Simulation summary

Task: estimate the rev-vdW-DF2 result for PbTe in #194.
Answer: lowest optical phonon at the zone centre (negative if imaginary) -33.12 cm⁻¹

Task: estimate the hybrid DFT (HSE06) result for BaPdPO6 in P312.
Answer: density of states within about 0.2 eV of the Fermi level 0.441 states/eV per atom, shear modulus (Hill average) 45.52 GPa, Young's modulus (Hill average) 121.2 GPa, elastic constant C11 236.6 GPa, elastic constant C12 121.7 GPa and elastic constant C13 61.29 GPa

Task: estimate the DFT-PBEsol result for TaNb<sub>3</sub>AsBi<sub>3</sub> in #25 (+2.4% strain applied along the [010] axis) (remark: without LO-TO splitting).
Answer: top optical phonon 241 cm⁻¹

Q: What does DFT-PBEsol give for NiAg<sub>4</sub> in #87?
A: The density of states within about 0.4 eV of the Fermi level is 0.602 states/eV per atom, the shear modulus (Hill average) is 37.43 GPa, the Young's modulus (Hill average) is 102.8 GPa, the elastic constant C11 is 175.3 GPa, the elastic constant C12 is 103.9 GPa and the elastic constant C13 is 125.0 GPa.

Task: estimate the DFT (r2SCAN) result for Ta<sub>2</sub>WVC<sub>2</sub> in #6.
Answer: energy of formation -0.53 eV per atom

Q: What does DFT (r2SCAN) give for Ti<sub>2</sub>GaO in #160?
A: The lowest optical phonon at the zone centre (negative if imaginary) is 123.2 cm⁻¹.

Q: What does DFT (LDA) give for Rb<sub>2</sub>SICl<sub>3</sub>Br<sub>2</sub> in #42?
A: The calculated band gap is 0.82 eV.

Task: estimate the DFT-PBEsol result for NaTl<sub>2</sub>GaF<sub>6</sub> in #164.
Answer: bulk modulus 12 GPa

Task: estimate the DFT (r2SCAN) result for TiTaNbAl<sub>9</sub> in #42.
Answer: density of states within about 0.4 eV of the Fermi level 0.258 states/eV per atom

Task: estimate the HISS+SOC result for HfTa<sub>3</sub>CN<sub>3</sub> in #156.
Answer: density of states within about 0.2 eV of the Fermi level 0.285 states/eV per atom

Task: estimate the DFT-PBEsol result for Cd<sub>2</sub>Zn<sub>3</sub>Te<sub>5</sub> in #119 (remark: without LO-TO splitting).
Answer: top optical phonon 190 cm⁻¹

Q: What does DFT (r2SCAN) give for Ga<sub>2</sub>S<sub>2</sub>Se in #109?
A: The highest zone-centre vibration of the computed cell is 394.8 cm⁻¹.